Calculated properties

WMoN2 (tungsten molybdenum nitride) (P3m1, trigonal)
functional: PET-OMAD-S (machine-learned potential)
Voigt–Reuss–Hill shear modulus: 68.44 GPa
Hill Young's modulus E_H: 189.5 GPa
c11: 309.4 GPa
c12: 195.5 GPa
c13: 255.9 GPa
c33: 623.4 GPa